| Formula | Symmetry | System | Method | Remark | Seebeck coefficient at 600 K (doping 1e+18 per cm³) [μV/K] | Seebeck coefficient at 600 K (doping 1e+19 per cm³) [μV/K] | Seebeck coefficient at 600 K (doping 1e+20 per cm³) [μV/K] | Seebeck coefficient at 600 K (doping 1e+21 per cm³) [μV/K] |
|---|---|---|---|---|---|---|---|---|
| Ca₂Al(SO₄)₂ClF₂·4H₂O | I4/m, tetragonal | holes in the valence band | r2SCAN + SOC | The holes are so heavy that they may hop rather than move in bands, which the calculation assumes | 807 | 608 | 410 | 210 |
| Ba₃TiSn₂O₉ | P-3m1, trigonal | electron transport | HSE06 + SOC | - | -465 | -272 | -115 | -85 |
| HPC-bismuth sesquioxide | - | holes in the valence band | HSE06 + SOC | - | 714 | 515 | 316 | 114 |
| AgHgAsS₃ | Cc, monoclinic | electron transport | r2SCAN + SOC | - | -531 | -334 | -150 | -57 |
| palladium(II) selenite | C2/m, monoclinic | holes in the valence band | r2SCAN + SOC | The undoped crystal's own electrons and holes change the coefficient by 10 μV/K or more up to 10¹⁸ per cm³ at 600 K and up to 10¹⁹ at 900 K, and the second set's often at heavier doping and lower temperature too. Those values, of which some even have their sign reversed, hang on the gap, and on giving electrons and holes the same relaxation time. r2SCAN usually makes a gap too narrow. HSE06 gives these bands a gap of 2.18 eV | 502 | 529 | 334 | 144 |
| BaSr2ZrO5 | Immm | electrons | HSE06 + SOC | - | -632 | -434 | -244 | -91 |
| Ag2CdSiSe2S2 | C2 | holes | HSE06 + SOC | - | 663 | 465 | 272 | 114 |
| BaSrMgP2 | Cmc21 | electrons | HSE06 + SOC | - | -489 | -294 | -124 | -59 |
| CaRu₂P₂ | I4/mmm, tetragonal | holes in the valence band | HSE06 + SOC | - | -2 | -2 | -2 | -2 |
| Ca₂RuH₆ | Fm-3m, cubic | holes in the valence band | r2SCAN + SOC | The holes are so heavy that they may hop rather than move in bands, which the calculation assumes | 902 | 704 | 505 | 307 |
| tetragonal dicopper sulfide | - | holes in the valence band | r2SCAN + SOC | The undoped crystal's own electrons and holes change the coefficient by 10 μV/K or more up to 10¹⁹ per cm³ at 900 K, and the second set's often at heavier doping and lower temperature too. Those values, of which some even have their sign reversed, hang on the gap, and on giving electrons and holes the same relaxation time. r2SCAN usually makes a gap too narrow. HSE06 gives these bands a gap of 1.73 eV | 782 | 588 | 391 | 202 |
| Ni₂Sc₂O₇ | Fd-3m, cubic | electron transport | HSE06 + SOC | - | -634 | -436 | -244 | -89 |